Task: estimate the B3LYP result for orthorhombic RbVCrO6 (Imma, no. 74).
Answer: calculated minimum direct band gap 2.277 eV

Task: estimate the PET-MAD-S 1.6 (machine-learned potential) result for Na$_{2}$KScF$_{6}$ (Fm$\bar{3}$m).
Answer: average volume per atom 17.4 Å3/atom

Q: What does r²SCAN give for Ga$_{4}$P$_{2}$AsSb (Amm2)?
A: The a is 4.012 Å, the lattice parameter b is 8.027 Å, the lattice constant c is 11.37 Å, the density is 4.875 g/cm³, the mean nearest-neighbour distance is 2.420 Å and the minimum distance from Sb to its nearest neighbors is 2.555 Å.

Task: estimate the MACE-MPA-0 (machine-learned potential) result for Hf$_{2}$Ta$_{3}$V$_{2}$C$_{7}$ (R3m) (remark: without LO-TO splitting).
Answer: maximum zone-center phonon frequency (no LO-TO splitting) 690 cm^-1